DFT results

According to harmonic transition-state theory on optB88-vdW//rev-vdW-DF2, the bond scission of adsorbed CH2CH(CH2)O that gives CH2CH(CH)O* and H* on rhodium (211) (remark: the same calculation in rev-vdW-DF2 missed its lab check on barriers) has a log₁₀ of the forward rate constant kf (s⁻¹) at 200 °C of 9.8, a log₁₀ of the forward rate constant kf (s⁻¹) at 300 °C of 10.3, a log₁₀ of the forward rate constant kf (s⁻¹) at 400 °C of 10.7 and a log₁₀(k_−1/s⁻¹), reverse step, per site with θ = 1 for each reacting adsorbate, T = 300 °C of 6.8.

According to HSE06 (relaxed in HSE06), Cl on O's site in amorphous In-Ga-Zn oxide (In:Ga:Zn = 4:1:1) (at an O site originally bonded to Ga at 2.00 Å, Zn at 2.07 Å, In at 2.27 Å, In at 2.30 Å, Fermi level at the conduction band minimum, against ½Cl2 and ½O2) (remark: a learned potential made the glass; not checked against measurements; one site in one model; includes a lasting rearrangement of the glass) has a formation energy of the defect in the +1 charge state of 1.21 eV.

According to r²SCAN+rVV10, a (10-10)-cut slab of B4 (wurtzite, P63mc) GaN with 2 cationic layers and vacuum on both sides (adsorbate-free) (remark: not checked against measurements; the film left that phase as it relaxed, and what it became depends on the search) has an average bond distance in metal layer 1 counting inward from the surface (mean of top and bottom) of 1.866 Å.

At the rev-vdW-DF2 level, the band of the O-H stretch of OH bonded to two Al (the lower in wavenumber of 2 such; one mode per cell) at the reacting site before the step O-H* + SiMe3(NMe2) → O-SiMe3* + HNMe2 on OH-terminated α-Al2O3(0001) with 15.3 bridging OH nm⁻² (computational cell 1.4 nm² in area) (remark: such values missed their lab check in r2SCAN+rVV10) shows a harmonic frequency of 3672 cm^-1.

At the r²SCAN on r²SCAN+rVV10 geometries level, an isolated slab with 6 metal-atom layers built from bulk antipolar Pbca HfO2 in the (001) orientation (indices based on a 10.0 × 5.2 × 5.0 Å unit cell, -3% in-plane biaxial strain, no adsorbates) (remark: not checked against measurements) shows a surface formation energy (mean of both faces, relative to the equally strained crystal) of 1.97 J/m2, an E_rel (ref. bulk m-phase, P21/c, at zero strain) of 660.1 meV per cation, a bulk energy difference ΔE (equally strained parent crystal minus unstrained monoclinic P21/c) of 158.0 meV per cation and a magnitude of the vacuum-level offset between the two faces of 0.00 eV.

According to PBEsol, interstitial Ti in diamond-cubic Ge [Fd-3m] (in the lowest form on its migration path) (remark: the same calculation in r2SCAN missed its lab check) has a principal value of the isotropic elastic dipole tensor, P, for q = +1 and EF = E_VBM (positive = expansive) of 6.3 eV.

According to rev-vdW-DF2, BuSH adsorbed on bare Co(0001) (not dissociated, surface concentration 1.19E14 cm-2) (remark: at best metastable, as a reacted form is lower in r2SCAN+rVV10) has a shortest bond from adsorbate S to surface Co of 2.19 Å.

According to PBE0-D3(BJ)//ωB97X-D3(BJ), electron-impact cracking of TiO(OH)2 gas to TiO(OH)⁺ + OH + 2e⁻ (remark: not checked against measurements) has a reaction threshold energy from thermochemistry at 0 K of 12.29 eV.

According to a collision-limit estimate on ωB97M(2)//PBE0-D3(BJ) with Lindemann falloff, the gas-phase reaction PtF6 → PtF5 + F (remark: not checked against measurements; spin-orbit coupling is treated only roughly) has a log10(k_max / s⁻¹) at 300 °C in 100 Pa N2, with k_max an upper bound on the rate constant of -1.3.

According to rev-vdW-DF2, the surface step H2O* + I* ⟶ HI* + OH* on Al3Ti(110) terminated by Al (remark: this method missed its lab check; a lower minimum lies just before the saddle) has an ETS − EIS, with the reactants adsorbed separately as the initial state of 0.61 eV.

According to ωB97M-V//ωB97X-D3(BJ), the ionizing electron–HfCl4(C2H4) collision producing HfCl4 + C2H4⁺ + 2e in the gas phase (remark: not checked against measurements) has a reaction threshold energy from thermochemistry at 0 K of 10.44 eV.

At the ωB97M-V//ωB97X-D3(BJ) level, gaseous TaCl4(NMe3) (name: tetrachloro(trimethylamine)tantalum) (remark: not checked against measurements) shows an IE_ad of 6.68 eV.

At the HSE06 on r²SCAN geometries level, a Ga atom (neighbours O at 1.85, 1.85, 1.86 and 1.88 Å; nearest metal Zn at 3.01 Å; 3.12 Å from the defect) at interstitial H (charge 0; as H on metal; nearest metals Zn at 1.7 Å, Zn at 1.9 Å, Ga at 3.1 Å, Zn at 3.4 Å and Ga at 3.6 Å) in amorphous ternary oxide containing gallium and zinc in a mole ratio of 1 to 1 (remark: a learned potential made the glass; the structure isn't a minimum in HSE06; this form is never the stable one in HSE06) shows a spin-up minus spin-down s-electron count in the atomic PAW sphere of -0.003 electrons, a p-projected spin density integrated over the atomic PAW sphere of -0.003 electrons and a local d spin magnetization in the PAW sphere of 0.001 electrons.

According to CCSD(T)//PBE0-D3(BJ), the gas-phase reaction [MoCl5]2 → 2 MoCl5 (remark: not checked against measurements; a ground state's spin is unsure) has a dissociation enthalpy at 298 K of 63.7 kJ/mol.

At the PBEsol level, diffusion of the Al vacancy along the coincidence interface of RuAl(110) with Ti(0001) (10:18 surface unit cells, twist angle 5.3°, in-plane strain in Ti of -2.2% and -4.2%) (remark: the same calculation in r2SCAN missed its lab check; an idealized interface; metastable, as the host can rebuild around the defect; not relaxed in its magnetic state) shows a ΔE_seg (reference: same defect in bulk RuAl, negative = segregation favored) of -0.85 eV.

At the PBEsol with a finer k-mesh on r²SCAN+rVV10 geometries level, a shorted capacitor of tetragonal (P42/nmc) ZrO2 (100) between Ti-ended TiN(111) electrodes (8 cation planes thick, clamped to the polar phase's lattice, pseudocubic indices, fourfold axis in the plane along the polar phase's long axis, rock-salt TiN strained to fit the film, abrupt single-domain model) (remark: the same calculation in HSE06 missed its lab check; a band edge is near the Fermi level in r2SCAN+rVV10, so carriers may spill into the film) shows an n-type Schottky barrier height ΦBn (mean of the two interfaces) of 0.18 eV and a mean VBO of the two electrode interfaces (EF − EV) of 3.87 eV.

According to DD-PBE0, O vacancy in amorphous Ga–Zn–O with a cation ratio Ga:Zn of 1:5 (structure 4, 150 atoms per cell, EF = EC, μ = ½E(O2)) (remark: a learned potential made the glass; not checked against measurements) has a formation plus migration energy for long-range diffusion, from the lowest-energy site, charge state +2 of 5.60 eV.

According to RPBE//rev-vdW-DF2, the dissociation of adsorbed SiH3CH3 into adsorbed CH3 and SiH3 on the Si-terminated NbSi2(10-12) surface has an intrinsic activation energy of the surface step, from the adsorbed reactant of 1.31 eV and an energy of the activated complex relative to the reactant in the gas phase of 1.21 eV.

According to r²SCAN+rVV10 on rev-vdW-DF2 geometries, an ordered monolayer of the thiol C18H38S (R-SH → RS* + ½ H2, R = octadecyl) on bare Au(111) substrate (5.49 molecules/nm², 2 per cell) (remark: not checked against measurements; without the herringbone reconstruction) has a work function Φ of the uncoated substrate of 5.28 eV.

According to LAK on r²SCAN geometries, an O atom (bonded to 2 Ga and 1 Zn; 2.78 Å from the defect) at interstitial H (charge -1; as H on metal; nearest metals Ga at 1.6 Å, In at 2.4 Å, Zn at 2.9 Å, Ga at 2.9 Å and Ga at 3.0 Å) in a-InGaZnO (In:Ga:Zn = 1:3:6) (remark: such values missed their lab check; a learned potential made the glass; usually not the lowest form at this charge) has a C_Q (e²qQ/h) of ¹⁷O of 4.94 MHz.

At the CCSD(T)//ωB97X-D3(BJ) level, the reaction SnCl2Br(g) → SnCl2(g) + Br(g) (remark: not checked against measurements) shows a BDE(0 K) of 1.26 eV.

At the r²SCAN+rVV10 level, Pt(MeCp)Me3 adsorbed on fluorinated monoclinic ZrO2(-111), with 18.0 F per nm² (not dissociated, surface concentration 0.75E14 cm-2) (remark: the surface is metastable, as it has a lower form; a bond of the surface opens) shows a Q_Bader(adsorbate), net of 0.12 e and a vacuum level shift upon adsorption of -0.52 eV.

At the optB88-vdW//r²SCAN+rVV10 level, the reaction N-H* + Ru(tmm)(CO)3 → N-Ru(CO)3(tmm·H)* (Ru(tmm)(CO)3 = tricarbonyl(trimethylenemethane)ruthenium) at a full inhibitor layer of CF3COOH (bound by CF3COOH + NH2* → C2O2F3* + NH3; 3.4 per nm²), less one molecule per cell, on amorphous Si3N4 with 4.3 NH2 and 4.3 NH per 100 Å² of surface (1.16 nm² of surface per supercell) (remark: not checked against measurements; from a constrained structure, not a true saddle; its edge-sharing tetrahedra may be unusually reactive; one patch of a glass that a learned potential made; the slab has a lower form; the true top may be higher) shows an energy of the transition state with respect to the separated reactants of 0.24 eV, a transition-state energy relative to the adsorbed state of 1.17 eV and a ΔETS, inhibited minus uninhibited surface, each at its best site of 0.11 eV.

According to r²SCAN+rVV10 with PBEsol's Born charges and ε∞, rutile TiO2–SiO2 with (001) superlattice ordering (3 and 3 cation planes in turn, stress-free, space group Amm2, the ideal rutile cell's axes a ≤ b, single domain at 0 K and fixed strain) (remark: this method missed its lab check; the cell is polar, so this may be a frozen ferroelectric's response; undoped rutile TiO2 comes out much too soft) has a minimum principal static relative permittivity of 21.9, a middle eigenvalue of the static dielectric tensor of 28.0 and a static relative permittivity εr (maximum principal value) of 53.0.